Simulation summary

| Crystal | Case | Functional | Remark | ΔG(isolated reactants → transition state 2) for cleavage of the Si–Sb bond at 25 °C [kJ mol⁻¹] |
|---|---|---|---|---|
| aqueous cleavage of the Si-Sb bond of SiH2(OH)-SbH2 (a cluster model of antimony-doped silicon) by F⁻ with NH4⁺ | associative route in 1 M pre-associated etchant with 3 extra explicit solvent waters | PBE0-D3(BJ)/SMD//B3LYP-D4 | this method missed its lab check; in ωB97M-V/SMD it lies below a neighboring minimum, so is no barrier from that side | 21.6 |